Calculated properties

Within DFT-PBEsol, α-strontium metasilicate (uniaxial strain ε = +2.4% along [010]) is found to have an E_strained − E_unstrained of 1.924 meV atom⁻¹ and an axial stress under uniaxial loading (tensile positive) of 1.890 GPa. cubic cobalt monogermanide ((111) plane strained biaxially by +0.75%) was studied in DFT-r2SCAN, where its E_strained − E_unstrained equals 1.286 meV atom⁻¹ and its direction-averaged in-plane stress σ_ip (positive for tension) equals 2.421 GPa. Within PET-OMat-S (machine-learned potential), Pr2Zr2O5S2 (I4/mmm) (+3% biaxial (001) strain at constant perpendicular cell length) is found to have an E_strained − E_unstrained of 26.43 meV atom⁻¹ and a direction-averaged in-plane stress σ_ip (positive for tension) of 7.382 GPa. CdGa4Sb4S (R3m) (uniaxial strain ε = +0.8% along [11-20]) was studied in MACE-MPA-0 (machine-learned potential), where its E_strained − E_unstrained equals 0.351 meV atom⁻¹ and its axial stress under uniaxial loading (tensile positive) equals 0.482 GPa.